CaCuAl, (100) film, about 14 Å thick (on the ordered crystal's own axes), with Pt for the outermost Cu | optPBE-vdW (remark: doubtful) | density of states within about 0.2 eV of the Fermi level: 0.556 states/eV per atom
Zr6C2N (space group P42/mnm), (001) surface, 10.0 Å film | HSE06 | density of states within about 0.2 eV of the Fermi level: 0.574 states/eV per atom
Sc<sub>4</sub>Rh<sub>8</sub>Zn<sub>2</sub>InGe (space group C2/m, #12) | PET-OMat-S (machine-learned potential) | shear modulus (Hill average): 69.26 GPa | Young's modulus (Hill average): 180.3 GPa | highest zone-centre vibration of the computed cell: 261.3 cm⁻¹ | energy of mixing from Sc2Rh4ZnIn and Sc2Rh4ZnGe in the R-3m structure: -2.763 meV/atom | Poisson's ratio (Hill average): 0.302 | longitudinal speed of sound in a polycrystal: 5.264 km/s
KBO2 (space group R-3c), neutral B vacancy, 48-atom cell | HSEsol | theoretical widest gap near the Fermi level: 2.945 eV | theoretical gap between filled and empty levels: 2.945 eV | net spin moment of the cell: 1 μB | largest spin moment on one atom: 0.487 μB
InSn (space group P-6m2, #187), Ga substitutional on In (Ga<sub>In</sub>), substitution level 1/18 | r2SCAN | substitution energy: 0.3 eV
ScAgV<sub>2</sub>O<sub>7</sub> (space group C2, #5) | DD-PBE0 | theoretical widest gap near the Fermi level: 3.584 eV | theoretical gap between filled and empty levels: 3.584 eV
Fe<sub>2</sub>Al (110) (space group I4<sub>1</sub>/amd, #141), 6.3 Å thick | HSE06 (remark: doubtful: it includes the strain energy of another functional's geometry) | surface energy: 2.1 J/m²
NpSi2 (space group C2/c), Ta substituting for Np, 1 in 8 | LDA (remark: doubtful: it includes the strain energy of another functional's geometry) | substitution energy: 0.8 eV